Zr5Se8Te2 [P3m1], -3% biaxial strain in the (0001) plane by rev-vdW-DF2 => density of states within about 0.4 eV of the Fermi energy 0.262 states/eV per atom, strain-induced change in total energy 16.49 meV atom⁻¹, mean in-plane normal stress in the tension-positive convention -3.683 GPa